DFT results

Task: estimate the r²SCAN+rVV10 result for the band of the bend of OH bonded to Si (mixed with the motion of the slab's own bonds; Si-O stretch of OH bonded to Si; the higher in wavenumber of 2 such; 5 modes per cell) at the reacting site before the step O-H* + Si(nPr)(OMe)3 → O-Si(nPr)(OMe)2* + MeOH on α-cristobalite SiO2(101) with 4.9 single silanols per nm² (1.6 nm² cell) (remark: such values missed their lab check in r2SCAN+rVV10).
Answer: intensity-weighted harmonic frequency ΣI_iω_i/ΣI_i 962 cm⁻¹

Task: estimate the r²SCAN+rVV10 result for the band of the scissor of BH2 bonded to two Ge (one mode per cell) at the reacting site after the step B2H6(g) → BH3* + BH3(g) (at the two atoms of one dimer (bare Ge and bare Ge)) on otherwise H-covered Si(001)-2×1, with its top layer of Ge (2.4 nm² per periodic cell) (remark: the product may have lower forms).
Answer: harmonic vibrational wavenumber ν̃ 1056 cm⁻¹ and harmonic frequency with H replaced by D 787 cm⁻¹

Q: What does rev-vdW-DF2 give for the band of the antisymmetric deformation of CH3 bonded to Si (6 modes per cell) at the reacting site after the step O-H* + SiMe3(NMe2) → O-SiMe3* + HNMe2 on hydroxylated monoclinic HfO2(-111), with 2.3 terminal OH and 2.3 bridging OH per nm² (1.3 nm² cell) (remark: such values missed their lab check in r2SCAN+rVV10; the product may have lower forms)?
A: The intensity-weighted harmonic frequency ΣI_iω_i/ΣI_i is 1406 cm⁻¹.

Task: estimate the r²SCAN+rVV10 result for a gain peak (mostly the less bonded N-H stretch of hydrogen-bonded NH2 bonded to Si) in the infrared difference spectrum (after less before, reacting groups only, field normal to the surface, 20 cm-1 line width) of the step N-H* + Hf(NMe2)4 → N-Hf(NMe2)3* + HNMe2 on β-Si3N4(0001) with 6.0 NH2 and 6.0 NH per nm² (1.5 nm² cell) (remark: such values missed their lab check in r2SCAN+rVV10; the product may have lower forms).
Answer: harmonic vibrational wavenumber ν̃ 3575 cm⁻¹